r2SCAN run on WMnPt2 (P4/mmm) finished: perceptual lightness L* = 80, CIE 1976 a* coordinate = 2, b* value = 0.00, C* value in CIELAB color space = 2
r2SCAN run on Ba2RhAu (P21/m, No. 11) finished: perceptual lightness L* = 76, CIE 1976 a* coordinate = 0.00, b* value = -1, C* value in CIELAB color space = 1
r2SCAN run on Sc5ON4 (Immm) finished: perceptual lightness L* = 38, CIE 1976 a* coordinate = -5, b* value = -23, C* value in CIELAB color space = 24
r2SCAN run on Sc4GeAsS2 (P2/m) finished: perceptual lightness L* = 69, CIE 1976 a* coordinate = -1, b* value = 4, C* value in CIELAB color space = 4
r2SCAN run on Pt5Zn2Ge (Pbam, No. 55) finished: perceptual lightness L* = 84, CIE 1976 a* coordinate = -1, b* value = 7, C* value in CIELAB color space = 7
r²SCAN+rVV10 run on Li2PdBr5 (Cmcm, No. 63) finished: perceptual lightness L* = 60, CIE 1976 a* coordinate = 10, b* value = 8, C* value in CIELAB color space = 13
r2SCAN run on Ca3PdAl3Si2 (P-62m, No. 189) finished: perceptual lightness L* = 78, CIE 1976 a* coordinate = -3, b* value = 4, C* value in CIELAB color space = 5
r2SCAN run on LaIrGa (P-62m, No. 189) finished: perceptual lightness L* = 76, CIE 1976 a* coordinate = 2, b* value = -3, C* value in CIELAB color space = 3
r2SCAN run on SrMg4Ni (Pmma, No. 51) finished: perceptual lightness L* = 87, CIE 1976 a* coordinate = -4, b* value = -1, C* value in CIELAB color space = 4
r2SCAN run on Sc3Rh2PtGa3 (P-62m, No. 189) finished: perceptual lightness L* = 75, CIE 1976 a* coordinate = -3, b* value = -2, C* value in CIELAB color space = 4
r2SCAN run on Y2Pt4SnSi3 (P-4m2) finished: perceptual lightness L* = 75, CIE 1976 a* coordinate = -1, b* value = 11, C* value in CIELAB color space = 11
r2SCAN run on Y3MgCu8 (R3m, No. 160) finished: perceptual lightness L* = 80, CIE 1976 a* coordinate = 2, b* value = 8, C* value in CIELAB color space = 8
r2SCAN run on Zr2V3Co (R-3m) finished: perceptual lightness L* = 82, CIE 1976 a* coordinate = 2, b* value = 4, C* value in CIELAB color space = 5
r2SCAN run on ZrNb2Sb (Cmcm, No. 63) finished: perceptual lightness L* = 77, CIE 1976 a* coordinate = 2, b* value = 0.00, C* value in CIELAB color space = 2
r2SCAN run on Y2CuN (Cmcm, No. 63) finished: perceptual lightness L* = 67, CIE 1976 a* coordinate = 2, b* value = -5, C* value in CIELAB color space = 5
r²SCAN+rVV10 run on Ag2AuSbSe4 (I-4, No. 82) finished: perceptual lightness L* = 62, CIE 1976 a* coordinate = -3, b* value = -8, C* value in CIELAB color space = 9